Calculated properties

| Crystal | Symmetry | System | Method | Remark | Result |
|---|---|---|---|---|---|
| HfTiSn4Al6 | I-42m | - | PET-MAD-S 1.6 (machine-learned potential) | - | Hill-averaged shear modulus GH 50.30 GPa; Hill Young's modulus EH 125.0 GPa; elastic stiffness constant C11 136.8 GPa; elastic stiffness constant C12 38.68 GPa; elastic stiffness constant C13 55.41 GPa; elastic stiffness constant C33 164.3 GPa |
| Nb2Cr3Mo4 | P-3m1 | - | MACE-MPA-0 (machine-learned potential) | - | Hill-averaged shear modulus GH 88.90 GPa; Hill Young's modulus EH 241.1 GPa; elastic stiffness constant C11 392.7 GPa; elastic stiffness constant C12 200.9 GPa; elastic stiffness constant C13 245.2 GPa; elastic stiffness constant C33 349.5 GPa |
| GaB3NPAs2 | Cm | - | GFN1-xTB (tight binding) | - | Hill-averaged shear modulus GH 84.64 GPa; Hill Young's modulus EH 211.8 GPa; Poisson's ratio (Hill) 0.251; hardness (Vickers, empirical estimate) 12.78 GPa; polycrystalline longitudinal sound velocity 7.274 km/s; vt (polycrystal) 4.193 km/s |
| Fe3Au8 | C2/m | - | SevenNet-l3i5 (machine-learned potential) | doubtful: it relaxed to a cell whose proportions differ from the given one's by over 8% | Hill-averaged shear modulus GH 24.25 GPa; Hill Young's modulus EH 68.70 GPa; Poisson's ratio (Hill) 0.416; polycrystalline longitudinal sound velocity 3.255 km/s; vt (polycrystal) 1.232 km/s; Debye temperature from elastic constants 163.6 K |
| Co6PdCu | Pmm2 | - | EAM (force field) | - | Hill-averaged shear modulus GH 56.01 GPa; Hill Young's modulus EH 151.2 GPa; Poisson's ratio (Hill) 0.350; polycrystalline longitudinal sound velocity 5.116 km/s; vt (polycrystal) 2.459 km/s; Debye temperature from elastic constants 362.2 K |
| NiTaMo4 | Cmmm | - | PET-OMat-S (machine-learned potential) | - | Hill-averaged shear modulus GH 71.48 GPa; Hill Young's modulus EH 192.8 GPa; Poisson's ratio (Hill) 0.349; polycrystalline longitudinal sound velocity 5.258 km/s; vt (polycrystal) 2.534 km/s; Debye temperature from elastic constants 340.1 K |
| Mg3RuPd2Pb3 | P-62m | - | PET-OMAD-S (machine-learned potential) | - | Hill-averaged shear modulus GH 29.35 GPa; Hill Young's modulus EH 79.03 GPa; elastic stiffness constant C11 133.8 GPa; elastic stiffness constant C12 85.23 GPa; elastic stiffness constant C13 62.03 GPa; elastic stiffness constant C33 101.6 GPa |
| ZrNb3CrN5 | R3m | - | MACE-MPA-0 (machine-learned potential) | - | Hill-averaged shear modulus GH 90.80 GPa; Hill Young's modulus EH 245.8 GPa; elastic stiffness constant C11 394.8 GPa; elastic stiffness constant C12 207.5 GPa; elastic stiffness constant C13 239.1 GPa; elastic stiffness constant C33 356.8 GPa |
| FeCo4Al5 | P4/mmm | - | PET-OMat-S (machine-learned potential) | - | Hill-averaged shear modulus GH 107.4 GPa; Hill Young's modulus EH 267.6 GPa; elastic stiffness constant C11 268.9 GPa; elastic stiffness constant C12 135.1 GPa; elastic stiffness constant C13 122.4 GPa; elastic stiffness constant C33 280.8 GPa |
| Pb4S2SeTe | R-3m | R-3m chemical order, 20% hetero-pairs | SevenNet-0 (machine-learned potential) | - | Hill-averaged shear modulus GH 20.06 GPa; Hill Young's modulus EH 52.16 GPa; elastic stiffness constant C11 67.75 GPa; elastic stiffness constant C12 26.31 GPa; elastic stiffness constant C13 35.61 GPa; elastic stiffness constant C33 60.90 GPa |
| PbGe3 | P-4m2 | - | PET-OMat-S (machine-learned potential) | - | Hill-averaged shear modulus GH 23.25 GPa; Hill Young's modulus EH 59.78 GPa; elastic stiffness constant C11 79.28 GPa; elastic stiffness constant C12 25.51 GPa; elastic stiffness constant C13 35.19 GPa; elastic stiffness constant C33 67.59 GPa |
| Ni2PbGa2 | P63/mmc | - | DFT (PBEsol) | doubtful | Hill-averaged shear modulus GH 39.64 GPa; Hill Young's modulus EH 106.1 GPa; Poisson's ratio (Hill) 0.338; polycrystalline longitudinal sound velocity 4.144 km/s; vt (polycrystal) 2.049 km/s; Debye temperature from elastic constants 270.0 K |
| CrWRh10 | Cm | - | PET-OMat-S (machine-learned potential) | - | Hill-averaged shear modulus GH 112.6 GPa; Hill Young's modulus EH 293.8 GPa; Poisson's ratio (Hill) 0.304; polycrystalline longitudinal sound velocity 5.665 km/s; vt (polycrystal) 3.003 km/s; Debye temperature from elastic constants 414.4 K |
| CdAg3 | Pm-3m | - | MACE-MPA-0 (machine-learned potential) | - | Hill-averaged shear modulus GH 22.48 GPa; Hill Young's modulus EH 61.18 GPa; elastic stiffness constant C11 86.99 GPa; elastic stiffness constant C12 66.47 GPa; elastic stiffness constant C44 37.72 GPa; Poisson's ratio (Hill) 0.361 |
| SrAgTeF | P4/nmm | - | DFT (r2SCAN) | - | Hill-averaged shear modulus GH 23.23 GPa; Hill Young's modulus EH 60.64 GPa; elastic stiffness constant C11 96.24 GPa; elastic stiffness constant C12 29.32 GPa; elastic stiffness constant C13 40.20 GPa |
| MnCo2In | Fm-3m | - | hybrid DFT (HSE06) | doubtful | Hill-averaged shear modulus GH 58.44 GPa; Hill Young's modulus EH 143.5 GPa; elastic stiffness constant C11 128.9 GPa; elastic stiffness constant C12 67.46 GPa; elastic stiffness constant C44 89.78 GPa; Poisson's ratio (Hill) 0.228 |
| V2PdAuS4 | P-31m | - | PET-MAD-S 1.6 (machine-learned potential) | - | Hill-averaged shear modulus GH 51.65 GPa; Hill Young's modulus EH 134.9 GPa; Γ-point frequency of the computational cell's topmost phonon branch 500.0 cm⁻¹; E − E(P-3m1 ordering) -2.481 meV per atom; Poisson's ratio (Hill) 0.306; polycrystalline longitudinal sound velocity 5.231 km/s |
| LuAlB2O6 | R-3 | - | DFT (PBEsol) | - | Hill-averaged shear modulus GH 92.30 GPa; Hill Young's modulus EH 237.2 GPa; elastic stiffness constant C11 388.1 GPa; elastic stiffness constant C12 132.8 GPa; elastic stiffness constant C13 110.2 GPa |
| Ti2PtNiCu2Al2 | P-4m2 | - | SevenNet-l3i5 (machine-learned potential) | - | Hill-averaged shear modulus GH 27.94 GPa; Hill Young's modulus EH 79.04 GPa; elastic stiffness constant C11 209.3 GPa; elastic stiffness constant C12 102.5 GPa; elastic stiffness constant C13 149.9 GPa; elastic stiffness constant C33 160.7 GPa |
| Mg4CdHgS6 | P1 | - | MACE-MPA-0 (machine-learned potential) | - | Hill-averaged shear modulus GH 17.70 GPa; Hill Young's modulus EH 47.86 GPa; Poisson's ratio (Hill) 0.352; polycrystalline longitudinal sound velocity 4.755 km/s; vt (polycrystal) 2.271 km/s; Debye temperature from elastic constants 262.5 K |
| CuSbN2 | I-42d | - | DFT (r2SCAN) | - | Hill-averaged shear modulus GH 41.90 GPa; Hill Young's modulus EH 114.3 GPa; elastic stiffness constant C11 163.6 GPa; elastic stiffness constant C12 120.9 GPa; elastic stiffness constant C13 123.9 GPa; elastic stiffness constant C33 201.5 GPa |
| Y2PbSi | Amm2 | on the lattice of Y2SiGe | MACE-MPA-0 (machine-learned potential) | - | Hill-averaged shear modulus GH 53.64 GPa; Hill Young's modulus EH 140.4 GPa; Poisson's ratio (Hill) 0.309; polycrystalline longitudinal sound velocity 5.036 km/s; vt (polycrystal) 2.647 km/s; Debye temperature from elastic constants 312.6 K |
| TaPb2 | Fddd | - | PET-OMAD-S (machine-learned potential) | - | Hill-averaged shear modulus GH 46.35 GPa; Hill Young's modulus EH 119.4 GPa; Poisson's ratio (Hill) 0.288; polycrystalline longitudinal sound velocity 3.333 km/s; vt (polycrystal) 1.820 km/s; Debye temperature from elastic constants 210.8 K |
| MgGeSe2 | P4/mmm | - | vdW-DF-cx | - | Hill-averaged shear modulus GH 43.59 GPa; Hill Young's modulus EH 107.0 GPa; elastic stiffness constant C11 123.5 GPa; elastic stiffness constant C12 56.90 GPa; elastic stiffness constant C13 17.77 GPa; elastic stiffness constant C33 157.2 GPa |